DFT results

amorphous Si3N4 surface with 4.3 NH2 nm⁻² and 4.3 NH nm⁻², reaction N-H* + MoCl5 → N-MoCl4* + HCl at a full inhibitor layer of pivalic acid (bound by tBuCOOH + NH2* → C5H9O2* + NH3; 3.4 per nm²), less one molecule per cell,, supercell area 1.16 nm², p_gas = 10 Pa by transition-state theory on r2SCAN+rVV10 (remark: not checked against measurements; from a constrained structure, not a true saddle; its edge-sharing tetrahedra may be unusually reactive; one patch of a glass that a learned potential made; the slab has a lower form; the true top may be higher; with estimated vibrations) -> log10 of the net rate per site in s⁻¹, ignoring competing reactions (250 °C) 2.4, log10 of the net rate per site in s⁻¹, ignoring competing reactions (400 °C) 2.3, log10 of the net rate per site in s⁻¹, ignoring competing reactions (550 °C) 2.0
bare Ru(0001), reaction HfCl4 → HfCl3* + Cl* at a full inhibitor layer of trichloro(propyl)silane (bound by Si(nPr)Cl3 → SiC3H7Cl* + 2 Cl*; 1.3 per nm²), less one molecule per cell,, 1.57 nm² cell, gas at 10 Pa by transition-state theory on rev-vdW-DF2//r2SCAN+rVV10 (remark: not checked against measurements; an unconfirmed saddle; the inhibitors move aside, over an unknown barrier; the product can fall back, so it assumes a further step that takes 1 s; with estimated vibrations) -> log10 of the net rate per site in s⁻¹, ignoring competing reactions (150 °C) -0.2, log10 of the net rate per site in s⁻¹, ignoring competing reactions (250 °C) -0.1, log10 of the net rate per site in s⁻¹, ignoring competing reactions (350 °C) 0.0
amorphous SiO2 with 4.1 OH per nm², reaction O-[C4H12NSi]* + MoCl5 → O-MoCl4* + [C4H12NSi]Cl at a full inhibitor layer of bis(dimethylamino)dimethylsilane (bound by SiMe2(NMe2)2 + H* → SiC4H12N* + C2H7N; 2.1 per nm²), less one molecule per cell,, 1.45 nm² cell, gas at 10 Pa by transition-state theory on HSE06-D3(BJ)//r2SCAN+rVV10 (remark: not checked against measurements; its electronic state is in doubt; one patch of a glass that a learned potential made; the reference layer relaxed to a lower form; the slab has a lower form; with estimated vibrations) -> log10 of the net rate per site in s⁻¹, ignoring competing reactions (250 °C) -16.3, log10 of the net rate per site in s⁻¹, ignoring competing reactions (400 °C) -12.8, log10 of the net rate per site in s⁻¹, ignoring competing reactions (550 °C) -10.6
amorphous HfO2 with 6.7 OH per nm², reaction Ru(C6H6)(chd) → Ru(C6H6)* + chd (Ru(C6H6)(chd) = (benzene)(1,3-cyclohexadiene)ruthenium), 1.19 nm² cell, gas at 10 Pa by transition-state theory on optB88-vdW//r2SCAN+rVV10 (remark: r2SCAN+rVV10 missed its lab check on sticking probabilities; a higher saddle may lie on the way; a lower path may exist; a structure isn't fully relaxed; crowded by its periodic images; one patch of a glass that a learned potential made; the saddle covers only part of the step; the saddle may be that of another motion; with estimated vibrations) -> log10 of the net rate per site in s⁻¹, ignoring competing reactions (150 °C) -20.5, log10 of the net rate per site in s⁻¹, ignoring competing reactions (250 °C) -16.1, log10 of the net rate per site in s⁻¹, ignoring competing reactions (350 °C) -13.8, log10 of the net rate per site in s⁻¹, ignoring competing reactions (450 °C) -12.2
OH-terminated amorphous Al2O3 (7.2 OH nm⁻²), reaction O-H* + MoO2Br2 → O-MoO2Br* + HBr at a full inhibitor layer of bis(dimethylamino)dimethylsilane (bound by SiMe2(NMe2)2 + H* → SiC4H12N* + C2H7N; 1.8 per nm²), less one molecule per cell,, supercell area 1.11 nm², p_gas = 10 Pa by transition-state theory on HSE06-D3(BJ)//r2SCAN+rVV10 (remark: not checked against measurements; one patch of a glass that a learned potential made; the slab has a lower form; with estimated vibrations) -> log10 of the net rate per site in s⁻¹, ignoring competing reactions (250 °C) 4.1, log10 of the net rate per site in s⁻¹, ignoring competing reactions (400 °C) 4.1, log10 of the net rate per site in s⁻¹, ignoring competing reactions (550 °C) 4.0
bare W(110) slab, reaction [S]* + TaCl5 → Cl* + [S]TaCl4* at a full inhibitor layer of butanethiol (bound by BuSH → C4H9* + S* + ½ H2; 2.7 per nm²), supercell area 1.48 nm², p_gas = 10 Pa by transition-state theory on optB88-vdW//r2SCAN+rVV10 (remark: not checked against measurements; an unconfirmed saddle; the product can fall back, so it assumes a further step that takes 1 s; the separated products may be too high; with estimated vibrations) -> log10 of the net rate per site in s⁻¹, ignoring competing reactions (250 °C) -9.1, log10 of the net rate per site in s⁻¹, ignoring competing reactions (400 °C) -10.2, log10 of the net rate per site in s⁻¹, ignoring competing reactions (550 °C) -10.9